Calculated properties

rev-vdW-DF2 run on *CCNH2 → *CCNH + *H on the Ni/Si-terminated NiSi(111) facet (remark: not checked against measurements) finished: reaction energy for separately adsorbed reactants and products = -0.48 eV
optB88-vdW//r²SCAN+rVV10 run on amorphous SiO2 with 4.1×10¹⁴ OH/cm², reaction O-H* + MoCl5 → O-MoCl4* + HCl at a full inhibitor layer of butanoic acid (bound by nPrCOOH + OH* → C4H7O2* + H2O; 3.4 per nm²), in-plane cell area 1.45 nm² (remark: not checked against measurements; one patch of a glass that a learned potential made; the separated products may be too high; the slab has a lower form) finished: reaction energy between isolated reactants and isolated products = 1.16 eV
ωB97M-V//r²SCAN+rVV10 run on a-Si3N4 slab terminated by NH2 (4.3 nm⁻²) and NH (4.3 nm⁻²), reaction Hf(NEtMe)4 → HfC12H32N4* (in which the surface's N-Si bond parts; Hf(NEtMe)4 = tetrakis(ethylmethylamido)hafnium), in-plane cell area 2.33 nm² (remark: not checked against measurements; its edge-sharing tetrahedra may be unusually reactive; one patch of a glass that a learned potential made; other bonds change too; the slab has a lower form) finished: reaction energy from the separated reactants to the adsorbed products, with the surface annealed = -2.22 eV
RPBE//rev-vdW-DF2 run on reaction Ti(CH3)CpCl2* → TiCpCl2* + CH3* on Al-terminated γ-TiAl(110) (remark: this method puts whole depositions too far uphill; may include the slab's own magnetism) finished: reaction energy for separately adsorbed reactants and products = -0.92 eV
rev-vdW-DF2//r²SCAN+rVV10 run on bare Cu(111), reaction CF3C2H4SH → C3H4F3S* + H* (by S-H scission), 0.88 nm² cell (remark: not checked against measurements) finished: reaction energy from the separated reactants to the adsorbed products, with the surface annealed = -1.31 eV
r²SCAN on r²SCAN+rVV10 geometries run on glassy phosphosilicate network of composition Si32P4O74 with 0.125 P atoms per Si, reaction P=O + NH3 → P(NH2)-OH of one molecule with one P=O bond, at one 1.45 Å bond picked as typical, with the attacked P bonded to 4 O, and the double bond's O to 1 P (remark: the same calculation in r2SCAN+rVV10 missed its lab check on reaction energies; the glass is a bond-switching model; other bonds change too) finished: reaction energy relative to the gas-phase molecule and the pristine glass (negative = exothermic) = 0.79 eV
RPBE//rev-vdW-DF2 run on Ti(NH3)F4(a) → TiF4(a) + NH3(a), TiN(100), N/Ti termination (remark: this method puts whole depositions too far uphill) finished: reaction energy for separately adsorbed reactants and products = 0.36 eV
r²SCAN+rVV10 run on amorphous Al2O3 with 7.2×10¹⁴ OH/cm², reaction SiMe3(OMe) → SiMe3* + OMe* (SiMe3(OMe) = methoxytrimethylsilane), in-plane cell area 1.11 nm² (remark: not checked against measurements; one patch of a glass that a learned potential made; the product is barely a minimum; the slab has a lower form) finished: energy change of reaction from isolated reactants to adsorbed products = -0.08 eV
optB88-vdW//rev-vdW-DF2 run on dissociation step Mo(NH3)(CO)(ad) → Mo(NH3)(ad) + CO(ad) on β-Mo2N(001) with mixed Mo/N termination (remark: this method puts whole depositions too far uphill) finished: reaction energy for separately adsorbed reactants and products = 0.23 eV
optB88-vdW//rev-vdW-DF2 run on C5H7O2* (acac) → CH3CCHC(CH3)O* + O* on mixed Co/Si-terminated CoSi(100), acac: acetylacetonate (remark: not checked against measurements) finished: reaction energy for separately adsorbed reactants and products = -0.04 eV
r²SCAN+rVV10 run on Si(111) with one F bonded to every outermost Si atom, etch step (*Si)3SiF + ClF(g) → (*Si)2SiF2 + *SiCl (ClF breaking the Si-Si back bond), 1.15 nm² slab cell (remark: not checked against measurements; a ligand bridges two atoms, which the equation doesn't show; other bonds change too) finished: energy change from the separated reactants to the product = -2.66 eV
r²SCAN+rVV10//rev-vdW-DF2 run on the reaction SiF* + H* → HF* + Si* on Si/Ti-terminated C54-TiSi2(131) (axes a < b < c) (remark: not checked against measurements) finished: reaction energy for separately adsorbed reactants and products = 0.61 eV
rev-vdW-DF2 run on decomposition of adsorbed Zn(acac) to adsorbed Zn and adsorbed acac on the (111) surface of rhodium, acac: acetylacetonate (remark: this method puts whole depositions too far uphill) finished: reaction energy for separately adsorbed reactants and products = 0.03 eV
rev-vdW-DF2 run on the reaction CH2CHCHCHCCH* → CHCHCHCHCCH* + H* on Al-terminated θ-CuAl2(001) (remark: not checked against measurements) finished: reaction energy for separately adsorbed reactants and products = -0.03 eV
RPBE//rev-vdW-DF2 run on the reaction SiH2OC(CH3)(CHC(CH3)(O))* → SiHOC(CH3)(CHC(CH3)(O))* + H* on Co/Si-terminated CoSi2(110) (remark: not checked against measurements) finished: reaction energy for separately adsorbed reactants and products = 0.16 eV
optB88-vdW//rev-vdW-DF2 run on decomposition of surface-bound CN to atomic C and N on the aluminum-terminated (100) facet of RuAl (remark: not checked against measurements) finished: reaction energy for separately adsorbed reactants and products = 0.76 eV
rev-vdW-DF2//r²SCAN+rVV10 run on clean tungsten (110) surface, reaction HfCpCl3 → Hf(C5H5)Cl2* + Cl* (HfCpCl3 = trichloro(cyclopentadienyl)hafnium) at a full inhibitor layer of (dimethylamino)trimethylsilane (bound by SiMe3(NMe2) → SiC5H14N* + ½ H2; 2.0 per nm²), less one molecule per cell,, in-plane cell area 1.48 nm² (remark: not checked against measurements) finished: energy change of reaction from isolated reactants to adsorbed products = -2.80 eV
optB88-vdW//rev-vdW-DF2 run on reaction MoO2Cl2* + Si* → MoO2Cl* + SiCl* on Mo/Si-terminated tetragonal MoSi2(110) (remark: this method puts whole depositions too far uphill) finished: reaction energy for separately adsorbed reactants and products = 0.53 eV
rev-vdW-DF2//r²SCAN+rVV10 run on m-HfO2(001) surface hydroxylated with 7.6 bridge-bonded OH per nm², reaction O-H* + (O)2Hf(NEtMe)2* → (O)3Hf(NEtMe)* + HNEtMe (later ligand exchange; following O-H* + Hf(NEtMe)4 → O-Hf(NEtMe)3* + HNEtMe and then O-H* + O-Hf(NEtMe)3* → (O)2Hf(NEtMe)2* + HNEtMe; the grafted Hf is bonded to three O of the surface), in-plane supercell area 1.06 nm² (remark: not checked against measurements) finished: ΔEr at the best site identified, products at infinite separation = 0.52 eV
rev-vdW-DF2 run on Cl* + H2* → H* + HCl* on Ru(0001) (remark: not checked against measurements) finished: reaction energy for separately adsorbed reactants and products = 1.29 eV
rev-vdW-DF2 run on reaction Ni(CH3CH(CH2)CH3)Cl* + H* → NiCl* + CH3CH(CH3)CH3* on Al/Ni-terminated NiAl(110) (remark: this method puts whole depositions too far uphill) finished: reaction energy for separately adsorbed reactants and products = -0.25 eV
optB88-vdW//rev-vdW-DF2 run on reaction cyclo[C(CCH)CCHCHCHCH]* → cyclo[C(C)CCHCHCHCH]* + CH* on Mo(110) precovered with 10.7 O per nm², slab cell with a surface area of 1.12 nm² (remark: not checked against measurements; the layer rearranges into a higher form than its reference, and a lower one may exist; the layer has a lower arrangement that the search missed) finished: reaction energy for separately adsorbed reactants and products = -0.07 eV
RPBE//rev-vdW-DF2 run on Cl loss from TiCl2* to give TiCl* and Cl* on the Si-terminated (210) facet of TiSi (axis convention b < c < a) (remark: this method puts whole depositions too far uphill) finished: reaction energy for separately adsorbed reactants and products = 1.02 eV
rev-vdW-DF2 run on reaction Ir(MeCp)(chd)* + O* → Ir(cyclo[C(CH2)CHCHCHCH])(chd)* + OH* on Ir(211), chd: 1,3-cyclohexadiene (remark: this method puts whole depositions too far uphill; a pose with a barely broken bond is lower) finished: reaction energy for separately adsorbed reactants and products = -0.85 eV